Calculated properties

formula; symmetry; system; functional; result
Li₂CaSiO₄ (lithium calcium orthosilicate); I4̄2m, tetragonal; -; DFT-PBEsol; net moment 0.00 μB/atom
LuInN₂; R3̄m, rhombohedral; gap: HSE06, wavelength: 589, thickness: 500; an independent-particle absorption spectrum (r²SCAN, shifted to HSE06's gap); "calculated height of the onset of absorption above the band gap 0.33 eV; spread of the onset of absorption between polarisations 0.19 eV; absorption coefficient at 589 nm 0.00 per μm; limiting solar efficiency of a film 500 nm thick 5.3 %; refractive index at 589 nm 2.81; birefringence at 589 nm 0.087"